{"formula": "Ba₂CaMg₆Sb₆", "sg": "No. 162", "xc": "HSE", "remark": "doubtful: it includes the strain energy of another functional's geometry", "energy of mixing from CaMg2Sb2 and BaMg2Sb2 in the P-3m1 structure [meV/atom]": 13.73}